{"compound": "anatase hafnium dioxide", "system": "at 300 K", "measured": "HfO2 (phase not stated): thermal conductivity = 1.67 W/(m K) (311 K)", "method": "r²SCAN", "lattice thermal conductivity [W/(m K)]": 16, "isotopically pure lattice thermal conductivity [W/(m K)]": 16, "lattice thermal conductivity in 100 nm grains [W/(m K)]": 11, "lattice thermal diffusivity [mm²/s]": 7.1, "isochoric heat capacity [MJ/(m³ K)]": 2.26, "heat capacity weighted anharmonic linewidth percent of frequency": 1.4}
{"compound": "YFeTeO6", "space_group": "P-31c", "system": "at 300 K", "method": "r2SCAN+U", "lattice thermal conductivity [W/(m K)]": 9.5, "isotopically pure lattice thermal conductivity [W/(m K)]": 9.5, "lattice thermal conductivity in 100 nm grains [W/(m K)]": 5.9, "lattice thermal diffusivity [mm²/s]": 3.8, "isochoric heat capacity [MJ/(m³ K)]": 2.48, "heat capacity weighted anharmonic linewidth percent of frequency": 1.3}
{"compound": "MnTaWO6", "space_group": "P4_2nm", "system": "at 300 K", "method": "r2SCAN+U", "lattice thermal conductivity [W/(m K)]": 6.4, "isotopically pure lattice thermal conductivity [W/(m K)]": 6.5, "lattice thermal conductivity in 100 nm grains [W/(m K)]": 4.4, "lattice thermal diffusivity [mm²/s]": 2.4, "isochoric heat capacity [MJ/(m³ K)]": 2.72, "heat capacity weighted anharmonic linewidth percent of frequency": 2.5}
{"compound": "ZnCo2SbO6", "space_group": "P1", "system": "at 600 K", "method": "r2SCAN+U", "lattice thermal conductivity [W/(m K)]": 3.1, "isotopically pure lattice thermal conductivity [W/(m K)]": 3.1, "lattice thermal conductivity in 100 nm grains [W/(m K)]": 2.5, "lattice thermal diffusivity [mm²/s]": 0.85, "isochoric heat capacity [MJ/(m³ K)]": 3.62, "heat capacity weighted anharmonic linewidth percent of frequency": 4.5}